Simulation summary

gaseous In(NH3), name: ammineindium by ωB97M-V//ωB97X-D3(BJ) => In 5p AO contribution to the excess-electron MO (fragmented anion) 99 %, root-mean-square radius of the orbital occupied by the excess electron in the dissociated anion 2.7 Å